Computed values

Task: estimate the PBE result for TiWAl6 (P4/mmm, no. 123) (remark: doubtful: it includes the strain energy of another functional's geometry).
Answer: ΔE_f -0.3 eV per atom

Task: estimate the PBE+D3(BJ) result for AlB3N4 (Pmm2) (at 1.5 GPa).
Answer: longest N bond length in the first coordination shell 1.583 Å and volumetric change -3.937 %

Q: What does PBE give for ZnV2O6 (C2/m, no. 12) (remark: doubtful: this method may have relaxed the cell to another structure than the given one)?
A: The lattice constant a is 9.869 Å, the unit cell dimension b is 3.569 Å, the unit cell dimension c is 6.968 Å, the density is 3.607 g/cm³, the mean nearest-neighbour distance is 1.747 Å and the angle β between the conventional lattice vectors a and c is 99.08 degrees.
Measurements on ZnV2O6 (C2) find a density of 4350 kg/m³.

Task: estimate the PBEsol result for Co2ZrSi2 (I4/mmm, no. 139).
Answer: lattice constant a 3.705 Å, unit cell dimension c 9.581 Å, density 6.698 g/cm³ and mean nearest-neighbour distance 2.350 Å